Simulation summary

Formula; Symmetry; System; Theory; Remark; Result
Ga(iPr)3 adsorbed on α-cristobalite SiO2(101) with 4.9 single silanols per nm²; -; coverage 0.61 × 10¹⁴ cm⁻², molecular state; r2SCAN+rVV10; this method missed its lab check; binding energy to the surface (negative if bound) -1.07 eV
cubic platinum (Pt); Fm3̄m; Pt vacancy at the (111) coherent twin boundary; PBEsol on r2SCAN geometries; not checked against measurements; "segregation energy at the site closest to the fault plane (negative = bound) 0.061 eV; segregation energy at the lowest-energy site near the fault (negative = bound) -0.029 eV"
gaseous SiH2; -; name: silylene; PBE0-D3(BJ)//ωB97X-D3(BJ); -; "ionisation energy (vertical) 9.34 eV; adiabatic IE 8.93 eV"
beta-gallium(III) oxide; C2/m; Fe(Ga) center, Ga site in a shell of 6 O, mean radius 2.00 Å, charge states 0 and -1 with net moments of 5 μB and 4 μB respectively; HSE06 + one-dimensional multiphonon theory; "this level is far from its measurements; such values missed their lab check badly, and real capture can be far faster"; "direct MPE electron capture cross section at room temperature (initial charge 0) 6.7e-17 cm²; direct MPE electron capture cross section at 150 K (initial charge 0) 7.2e-17 cm²; direct MPE electron capture cross section at 450 K (initial charge 0) 7.1e-17 cm²; electron capture coefficient C_n at room temperature by direct multiphonon capture, initial charge state 0 1.5e-09 cm³/s; E_a of the electron capture cross section around 300 K, defect initially in charge state 0 0.00 eV"
intrinsic stacking fault (ISF) on (111) in random fcc Ag₀.₉₁₇In₀.₀₈₃; -; in the absence of segregation; DFT-r2SCAN; this method missed its lab check; stacking fault energy 5.7 mJ/m²
gaseous PdCp(allyl); -; name: (allyl)(cyclopentadienyl)palladium; ωB97X-D3(BJ); -; "distance from the Pd centre to the nearest ligand C atom 2.076 Å; largest Pd–C separation between centre and ligand 2.432 Å; Cp-Pd-allyl angle 174 degrees"
Cl⁻ + Al(OSiH₃)⁺ ion-pair channel of gas-phase AlCl(OSiH₃) under electron impact; -; -; PBE0-D3(BJ)//ωB97X-D3(BJ); not checked against measurements; thermochemical onset at 0 K 8.37 eV
bare (100)-oriented silicon surface with asymmetric dimers in a primitive (2×2) pattern; -; "C atom (in C2H5; bonded to 2 H and C, and to Si of the surface) of reacted AlEt3 (split into C4H10Al (on Si) and C2H5 (on Si)), coverage 0.85 × 10¹⁴ cm⁻²"; PBEsol ΔSCF on r2SCAN+rVV10 geometries; "not checked against measurements; other products may be lower"; C 1s chemical shift referenced to C attached to 2 H, C and Al in triethylaluminum (TEA) vapor -0.49 eV
ferroelectric orthorhombic (Pca2_1) Hf₀.₅Zr₀.₅O₂ with 1.56% uncompensated oxygen vacancies (per O site); -; σ = 0, Hf₁₆Zr₁₆O₆₃ SQS (one configuration), monodomain, direction 1 = longest axis, direction 3 = +P defined from the fluorite structure; DFT (LDA); not checked against measurements; "elastic stiffness coefficient c44 (Voigt notation) 91 GPa; elastic stiffness coefficient c55 (Voigt notation) 98 GPa; elastic stiffness coefficient c66 (Voigt notation) 138 GPa"
InGaZnO₄ with an amorphous structure; -; "O atom (bonded to 3 Ga; 3.18 Å from the defect) at interstitial H (charge -1; as a hydroxyl; nearest metals Ga at 2.4 Å, Ga at 2.6 Å, Zn at 2.9 Å, In at 2.9 Å and Zn at 3.0 Å)"; HSE06 on r2SCAN geometries; "such values missed their lab check; a learned potential made the glass; it may ionize in a larger cell; metals trap two of the electrons, and in HSE06 such forms are almost never as stable as charge +1; includes a lasting rearrangement of the glass"; oxygen-17 quadrupolar coupling C_Q 5.75 MHz
near-interface oxygen vacancy in a-HfO₂/a-InGaZn₄O₇; -; z = 6.7 Å into amorphous InGaZn₄O₇, with z = 0 at interface 1; TASK; "one site in one model; one charge is only metastable; a lower structure may be missing; the same calculation in HSE06 missed its lab check"; E_t − E_v (+2/+1), a-InGaZn₄O₇ 3.70 eV
Na + Au system (two neutral atoms in free space); -; lowest electronic state obtained, classical binary collision, repulsive part of the potential only, energy in the centre-of-mass frame; scalar-relativistic LDA; not checked against measurements; "transport cross-section σ_tr at E = 100 eV 3.74 Å²; transport cross-section σ_tr at E = 300 eV 2.26 Å²; transport cross-section σ_tr at E = 1000 eV 1.17 Å²; transport cross-section σ_tr at E = 3000 eV 0.582 Å²"
amorphous In-Ga mixed oxide with a molar In-to-Ga ratio of 3:1; -; "In atom (bonded to 5 O and 1 H; to 6 O without the defect; 2.16 Å from the defect) at an O vacancy holding one H (charge +1; as H on metal; the missing O was bonded to 4 In; nearest metals In at 2.0 Å, In at 2.4 Å, In at 2.5 Å, In at 2.6 Å and In at 3.2 Å)"; DFT-r2SCAN; "such values missed their lab check, which had only other elements; a learned potential made the glass"; "¹¹⁵In quadrupolar coupling constant C_Q 171 MHz; asymmetry parameter of the nuclear quadrupole interaction 0.45"
bare Ru(0001); -; "surface Ru atom (bonded to 9 Ru, and to N and Hf of the adsorbate; 0.1 Å above the adsorbate-free surface's top heavy atom; one of 2 alike) beside the adsorbed product of the step Hf(NMe2)4 → Hf(NMe2)3* + NMe2*, coverage 0.99 per nm²"; RPBE ΔSCF on r2SCAN+rVV10 geometries; "its lab check passed, but had no case like this; the product may have lower forms"; "Ru 3d5/2 binding energy (referenced to the Fermi level, calibrated to one measured line) 279.81 eV; XPS chemical shift of Ru 3d5/2 from the substrate component -0.18 eV"
orthorhombic zirconium disilicide (ZrSi₂); Cmcm; Pᵢ center; DFT-PBEsol; "not checked against measurements; a host atom left its site as it relaxed"; "ΔE_f relative to the most stable P site (Zr-rich limit set by E_f = 0 for a native defect) 4.13 eV; ΔE_f relative to the most stable P site (Si-rich limit set by E_f = 0 for a native defect) 2.34 eV; formation energy relative to the most stable P site, at the midpoint of the chemical potential range 3.22 eV"
gas-phase electron-impact dissociative ionization GeOF + e⁻ → O⁺ + GeF + 2e⁻; -; -; CCSD(T)//ωB97X-D3(BJ); not checked against measurements; thermochemical onset at 0 K 17.54 eV
BN; F-43m; antiphase boundary on (110), after sliding sideways from the ideal structure, under 2% tensile biaxial strain in the plane; PBEsol on r2SCAN geometries; not checked against measurements; fault energy per unit area 5493 mJ/m²
ferroelectric Pca2_1 Hf₀.₅Zr₀.₅O₂(001) film sandwiched between Mo(110) electrodes under short-circuit conditions; -; 8 cation planes thick, ordered alloy, bcc Mo strained to fit the film, abrupt single-domain model, polarization counted from cubic fluorite, with 1/2 O removed and 1/2 N added for each outermost cation at its top interface, polarized away from the top interface; HSE06 band edges on the r2SCAN+rVV10 line-up; this method missed its lab check; "n-type SBH (polarization away from the interface) 1.93 eV; conduction-band offset from the electrode Fermi level (P toward the interface) 1.86 eV; φ_Bp at the interface where P points from the electrode into the film 3.84 eV; hole SBH at the interface on the head side of the polarization vector 3.91 eV"
asymmetric 26.5° grain boundary (7 -12 4)/(-13 -6 2) (Σ19) in fluorite CoSi2; -; -; r2SCAN + Landauer transport; "this method missed its lab check on pure metals' clean boundaries; a form of nearly equal energy has another resistance"; "specific resistance (resistance × area) 1.86 fΩ m²; average electron reflection coefficient, incident from the (7 1̄2 4) grain 60.2 %; average electron reflection coefficient, incident from the (1̄3 6̄ 2) grain 59.8 %; specific Landauer conductance (per unit area) 0.3235 ×10¹⁵ S/m²"
Bi(C₃H₄N₂)(H₂O)₇³⁺ (aq); -; "dodecahedral, singlet, ligand bound by 1 ring N, protonated at ring N; ligand, in any protonation state: pyrazole"; ωB97M-V/SMD//B3LYP-D4 with 12 explicit outer waters; -; total intrinsic atomic orbital (IAO) charge on the outer waters 0.73 e
gaseous TaCl5(thf)⁺; -; doublet, cation of: pentachloro(tetrahydrofuran)tantalum; ωB97X-D3(BJ); -; E_ZPE 3.467 eV
clean α-Al₂O₃(0001) slab; -; "surface Al atom (bonded to 3 O, and to F of the adsorbate; 0.7 Å above the adsorbate-free surface's top heavy atom) beside reacted CF2 (split into CF (on Al and O) and F (on Al)), coverage 0.73 × 10¹⁴ cm⁻²"; r2SCAN ΔSCF on r2SCAN+rVV10 geometries; "its lab check passed, but had no case like this; other products may be lower"; "XPS chemical shift of Al 2p3/2 from the substrate component 0.35 eV; Al 2p3/2 core-level shift excluding final-state screening, relative to the same line of the substrate -0.31 eV; relaxation contribution to the Al 2p3/2 chemical shift with respect to the substrate peak 0.66 eV"
N vacancy near the interface of Si₃N₄ on polar GaN surfaces; -; 5.3 Å from the N-face GaN (0001̄) interface (interface 2) into the amorphous Si₃N₄, bonded to 3 Si, E_F at the GaN VBM, N₂-molecule reservoir; DFT-r2SCAN; "one site in one model; includes a wider rearrangement of the stack; not converged with the cell's size; not checked against measurements"; ΔH_f (q = +3) -0.60 eV
gaseous SeS; -; name: selenium monosulfide; binary-encounter-Bethe (BEB) theory on Hartree-Fock orbitals with an ωB97M-V threshold; not checked against measurements; "total electron-impact ionization cross section Q_ion(70 eV) 7.74 Å²; total electron-impact ionization cross section Q_ion(100 eV) 7.13 Å²; total electron-impact ionization cross section Q_ion(200 eV) 5.23 Å²; total electron-impact ionization cross section Q_ion(500 eV) 2.89 Å²; total electron-impact ionization cross section Q_ion(1000 eV) 1.70 Å²"
gas-phase reaction Y(NMe2)3 → Y(NMe2)2 + NMe2; -; -; PBE0-D3(BJ); -; "Y-N internuclear distance to the outgoing ligand in the undissociated reactant 2.154 Å; Wiberg-Mayer bond order to the leaving group (total) 0.89; compliance-based force constant of the bond that breaks 215 N/m; QTAIM charge of the leaving ligand in the reactant -0.69 e; D_e to unrelaxed fragments 343 kJ mol⁻¹"
gas-phase dissociation pyrimidine⁺ (rearranged) → C4H3N2 (SMILES [c]1cncnc1) + H⁺; -; -; ωB97M-V//ωB97X-D3(BJ); not checked against measurements; dissociation energy at 0 K 9.05 eV
a-InGaZnO (In:Ga:Zn = 3:1:2); -; O atom (bonded to 3 In and 1 Zn at 2.04 to 2.34 Å), quenched structure 5, no defects; r2SCAN with semicore states; "such values missed their lab check; a learned potential made the glass"; oxygen-17 quadrupolar coupling C_Q -2.83 MHz
gas-phase reaction ScCp2(NHMe) → ScCp2 + NHMe; -; -; PBE0-D3(BJ); not checked against measurements; "ΔH_diss(298 K) of the bond 341.4 kJ mol⁻¹; ΔrS(298 K, 1 bar) 200 J/(mol K)"
dissociation of adsorbed NbCl₄ into NbCl₃* and Cl* on Si-terminated NbSi₂(101̄2); -; -; optB88-vdW//rev-vdW-DF2; "this method puts whole depositions too far uphill; the surface itself rearranges"; ΔE_rxn (species adsorbed separately) -0.77 eV
β-Si₃N₄(0001) surface with 6.0 NH₂ and 6.0 NH groups per nm²; -; "C atom (in C4H12HfN2; bonded to 3 H and N; one of 4 alike) of the adsorbed product of the step N-H* + N-Hf(NMe2)3* → (N)2Hf(NMe2)2* + HNMe2 (earlier: Hf(NMe2)4 binds at N-H and loses NMe2 as HNMe2), coverage 0.67 × 10¹⁴ cm⁻²"; r2SCAN ΔSCF on r2SCAN+rVV10 geometries; "its lab check passed, but had no case like this; the product may have lower forms"; C 1s BE (vs. E_vac of the adsorbate-free surface, one-point calibration to experiment) 289.77 eV
1L-GeSe in the SnS-type phase; -; -1% equibiaxial strain, relaxation seeded with a polar structure; DFT-PBEsol; not checked against measurements; "σ_AC (2D stress along armchair, positive for tension) -0.63 N/m; zigzag component of the 2D stress (tension taken as positive) -0.88 N/m"
B + Zr system (two neutral atoms in free space); -; head-on impact, CM-frame energies, lowest electronic state obtained; scalar-relativistic CCSD(T); not checked against measurements; "r_min at 1000 eV 0.3761 Å; r_min at 3000 eV 0.2304 Å"